{"compound": "4H-SiC", "space_group": "P6_3mc", "system": "substitutional Mo on the Si site (Mo_Si), neutral defect at the silicon k site in 4H, 2 unpaired spins", "method": "r²SCAN + T-matrix", "remark": "not checked against measurements; leaves out scattering by the defect's spin or reorientation", "phonon-scattering resonance frequency f_res [THz]": 3.7}
{"compound": "zinc-blende GaAs", "space_group": "F-43m", "system": "substitutional B on the Ga site (B_Ga), charge-neutral", "method": "PBEsol (partly with r²SCAN force constants) + T-matrix", "remark": "not checked against measurements", "phonon-scattering resonance frequency f_res [THz]": 3.5}